Simulation summary

compound & symmetry & case & functional & remark & result \\
\hline
K2NiF4-type O$_{4}$Sr$_{2}$V & - & Cr incorporated on the vanadium sublattice (Cr$_\text{V}$), site fraction 1/5 & DFT-r2SCAN & - & density of states within about 0.4 eV of the Fermi energy 0.199 states/eV per atom; spin polarisation in the vicinity of the Fermi level 91.95 %; cell spin magnetic moment 5.999 μB; max. atomic spin moment m$_{s}$ 2.369 μB \\
Ba$_{4}$NiO$_{8}$Sb & P2/m & Lu incorporated on the Ba sublattice (LuBa) (site 2 of 2), site fraction 1/8 & DFT-HSE06 & doubtful: it includes the strain energy of another functional's geometry & substitutional energy -1.7 eV \\
HfTiS2Se2 & - & Ta substituting for Hf in a sheet, 1 in 6 & GAM & - & calculated largest spacing between adjacent energy levels near the Fermi level 0.228 eV; calculated energy of the lowest unoccupied state relative to the highest occupied state 0.000 eV \\
Sn3SbBi3 & P-1 & neutral Bi vacancy (next to 2 Bi, 1 Sb and 3 Sn), 28-atom cell & optB88-vdW & - & density of states within about 0.4 eV of the Fermi energy 0.563 states/eV per atom \\
W5Mo7 & C2/m & (100) surface, 20.0 Å film & HSE12 & - & density of states within about 0.2 eV of the Fermi energy 0.397 states/eV per atom \\
ordered Sn$_{0.5}$Ge$_{0.1}$Si$_{0.4}$ & Cm & neutral native Ge interstitial (Ge$_\text{i}$), pure-element reservoirs, 30-atom supercell & DFT-HSE06 & doubtful: it includes the strain energy of another functional's geometry & ΔE$_{f}$ 3.5 eV \\
W2MoN3 & P-6m2 & - & PET-MAD-S 1.6 (machine-learned potential) & - & atomic volume 10 Å^3/atom \\
(10$\bar{1}$1)-oriented HfZr$_{2}$ surface & P6/mmm & 10.0 Å thick film & DFT-PBEsol & - & density of states within about 0.2 eV of the Fermi energy 1.421 states/eV per atom \\
Ge$_{2}$HfNi & Pmn2$_{1}$ & - & r²SCAN+rVV10 & - & density of states within about 0.2 eV of the Fermi energy 0.385 states/eV per atom \\
(10$\bar{1}$0)-oriented GeInO$_{3}$ surface & P$\bar{3}$1m & 4.6 Å thick film & DFT-PBEsol & - & ionization potential 5.5 eV \\
Sb$_{5}$Ti$_{10}$V & C2 & neutral vanadium-on-Sb antisite (next to 10 Ti), 32-atom simulation cell & r²SCAN+SOC & - & density of states within about 0.4 eV of the Fermi energy 0.933 states/eV per atom \\
GeIrSe & P2$_{1}$ & - & DFT-r2SCAN & - & calculated direct band gap 1.057 eV \\
FePt$_{2}$ & - & slab model of the (10$\bar{1}$0) surface, roughly 13 angstroms thick & HISS & - & calculated energy gap 0.0 eV \\
(11$\bar{2}$0)-oriented AuCoO$_{2}$ surface & R$\bar{3}$m & 10.0 Å thick film & PET-OMat-S (machine-learned potential) & - & γ$_{surf}$ 1.0 J/m^2 \\
(10$\bar{1}$0)-oriented Au$_{5}$Y$_{3}$ surface & P$\bar{6}$2m & 18.9 Å thick film & r²SCAN+SOC & - & calculated energy gap 0.0 eV \\
Bi$_{2}$La$_{3}$Te & Immm & neutral Bi-on-Te antisite (BiTe), 30-atom simulation cell & DFT-r2SCAN & - & average outward movement of the atoms coordinating the defect site -0.019 Å; max. displacement of host atoms 0.020 Å \\